| formula | space group | method | formation energy [eV/atom] | experimental value |
|---|---|---|---|---|
| MoNi9Ga2 | P4/mmm | r²SCAN | -0.21 | - |
| MgB4 | #62 | r²SCAN+rVV10 | -0.17 | formation enthalpy -105.1 kJ/mol, or -0.2179 eV/atom (298 K) |
| Pr2Sm3Sn4 | #14 | r²SCAN | -0.92 | - |
| Ca3Mn3N5 | #2 | r²SCAN | -0.86 | - |
| Zr5Si3H | #193 | r²SCAN | -0.82 | - |
| hollandite-type MnO2 | - | r²SCAN+U | -1.83 | MnO2 (phase not stated): formation enthalpy -520.1 kJ/mol (298 K) |
| MgCoGa | #91 | r²SCAN | -0.18 | - |
| BaSn2 | #164 | r²SCAN | -0.68 | - |